DFT results

When Re on W's site in amorphous W64B20N16 (mean over sites) is calculated with DFT (r2SCAN) (remark: not checked against measurements; a learned potential made the glass; sites were chosen for an easy hop of the host's atom), the binding energy to a neighbouring W vacancy (positive if they attract) is -0.26 eV, the barrier to hop into a neighbouring W vacancy is 0.81 eV and the activation energy of the vacancy hop relative to W's own (barrier difference less binding) is 0.19 eV. When Ge at an W site in a-WSi2 (mean over sites) is calculated with DFT (r2SCAN) (remark: not checked against measurements; a learned potential made the glass; some hops differ from the host atom's; only 2 sites gave a value; sites were chosen for an easy hop of the host's atom), the binding energy to a neighbouring W vacancy (positive if they attract) is 0.47 eV. When Au on W's site in amorphous W36Si14N50 (mean over sites) is calculated with DFT (r2SCAN) (remark: not checked against measurements; a learned potential made the glass; some hops differ from the host atom's; only 2 sites gave a value; sites were chosen for an easy hop of the host's atom), the binding energy to a neighbouring W vacancy (positive if they attract) is 0.84 eV. We ran DFT (r2SCAN) on Si at an W site in a-WSi2 (mean over sites) (remark: not checked against measurements; a learned potential made the glass; some hops differ from the host atom's; only 2 sites gave a value; sites were chosen for an easy hop of the host's atom) and found that its binding energy to a neighbouring W vacancy (positive if they attract) is 0.15 eV and its activation energy of the vacancy hop relative to W's own (barrier difference less binding) is -1.08 eV. When Re at an W site in a-Ni55W45 (mean over sites) is calculated with DFT (r2SCAN) (remark: not checked against measurements; a learned potential made the glass; only 1 site gave a value; sites were chosen for an easy hop of the host's atom), the binding energy to a neighbouring W vacancy (positive if they attract) is -0.02 eV and the barrier to hop into a neighbouring W vacancy is 1.07 eV.